First-principles data

formula  system  functional  remark  result
Ta(NtBu)(NEt2)3 adsorbed on β-Si3N4(0001) with 6.0 OH and 6.0 NH per nm²  coverage 0.67 per nm², intact  HSE06-D3//r2SCAN+rVV10  not checked against measurements; the surface is metastable, as it has a lower form; at best metastable, as a reacted form is lower in r2SCAN+rVV10  adsorption energy (negative if bound) -1.27 eV
CH2NH/θ-CuAl2(001) (Al-terminated)  -  r2SCAN+rVV10//rev-vdW-DF2  the same calculation in rev-vdW-DF2 missed its lab check  adsorption energy (negative if bound) -2.85 eV; formation energy (against CH4(g), NH3(g) and H2(g)) -0.16 eV
adsorbed CH4 on a dried amorphous SiO2 surface having strained, exposed Si atoms and 1.4 free OH groups per nm²  undissociated, 0.69 molecules/nm²  rev-vdW-DF2//r2SCAN+rVV10  the same calculation in r2SCAN+rVV10 missed its lab check; one small patch, and a learned potential made the glass; the surface is metastable, as it has a lower form  adsorption energy (negative if bound) -0.23 eV
Ru(acac)2(CO)2 adsorbed on Ru(0001) precovered with 7.5 H per nm²  1.59 nm² cell, acac: acetylacetonate  optB88-vdW//rev-vdW-DF2  the same calculation in rev-vdW-DF2 missed its lab check on clean surfaces  adsorption energy (negative if bound) -2.56 eV; change in adsorption energy from the clean surface (positive if weaker) 0.20 eV